Computed values

Within PBEsol, Er3AlN in Pm-3m is found to have a volume of 21.0 Å³ per atom.